| crystal | symmetry | case | theory | remark | result | experiment |
|---|---|---|---|---|---|---|
| In2CS | P3m1 | biaxial ε_∥ = +2%, (0001) plane | MACE-MPA-0 (machine-learned potential) | without LO-TO splitting | highest zone-center phonon 436 cm-1 | - |
| zincblende zinc oxide | - | - | DFT-PBEsol | - | density 5.733 g/cm³; mean distance to the nearest neighbour 1.971 Å; lattice constant a 4.551 Å; mean distance from the O site to its 4 nearest neighbours 1.971 Å | a = 4.47 Å (zinc-blende); ZnO (P63mc): density = 5.61 g/cm³ (bulk) |
| PdPtGeSi | Pm | - | DFT-PBEsol | - | volume 15.4 Å³/atom | - |
| beta-zirconium nitride iodide | - | biaxial ε_∥ = -1%, (0001) plane | r2SCAN+rVV10 | - | theoretical smallest direct gap 2.080 eV | - |
| SnGe7Se8 | Cm | +0.8% biaxial strain in the (001) plane | DFT (LDA) | - | electron effective mass 0.20 m_e | - |
| copper zinc tin oxide (Cu2ZnSnO4) | P-3m1 | - | DFT (LDA) | - | lattice constant a 3.209 Å; lattice constant c 11.33 Å; density 6.166 g/cm³; mean distance to the nearest neighbour 1.866 Å; shortest distance from Sn to its first shell of neighbours 2.157 Å; longest distance from Sn to its first shell of neighbours 2.157 Å | - |
| GaBNP | P3m1 | - | DFT-PBE | - | volume 12.0 Å³/atom | - |
| iridium silicide (IrSi2) | Fm-3m | - | DFT-r2SCAN | - | volume 15.3 Å³/atom | - |
| NiCdZn2 | P4/mmm | - | PET-OMat-S (machine-learned potential) | - | lowest optical phonon at the zone centre (negative if imaginary) 58.75 cm⁻¹ | - |
| Bi4Sb2Te9 | C2/m | +3% biaxial strain in the (001) plane | PET-OMat-S+D3(BJ) (machine-learned potential) | - | energy relative to the unstrained cell 9.111 meV/atom; mean in-plane stress, positive in tension 1.402 GPa | - |
| lead zinc sulfide (PbZnS2) | P-6m2 | - | WC | - | theoretical smallest direct gap 1.047 eV | - |
| WSSe | R3m | - | rev-vdW-DF2 | - | formation energy -0.77 eV/atom | - |